## beta-silicon nitride, Pd replacing Si (Pd_Si), net spin moment: 1 μB for charge +1, 2 μB for charge 0
HISS + one-dimensional multiphonon theory with HSE06 coupling results
remark: the spin is unsure; such values missed their lab check badly, and real capture can be far faster
direct MPE hole capture cross section at 300 K (initial charge 0): 7e-15 cm²